DFT results

Task: estimate the r2SCAN+rVV10 with HSE06 band edges result for TiO2-terminated SrTiO₃(001) (cubic perovskite structure) covered by Pt(111).
Answer: ΦBn 0.884 eV